Computed values

* amorphous indium-gallium oxide (2:1 In:Ga), O atom (bonded to 1 In and 2 Ga; 2.72 Å from the defect) at interstitial H (charge -1; as H on metal; nearest metals Ga at 1.5 Å, In at 2.5 Å, Ga at 2.6 Å, Ga at 3.1 Å and In at 3.4 Å): LAK on r²SCAN geometries (remark: such values missed their lab check; a learned potential made the glass; usually not the lowest form at this charge; includes a lasting rearrangement of the glass; the sign means little, as η is near 1) electric quadrupole coupling constant C_Q of the O-17 nucleus -3.98 MHz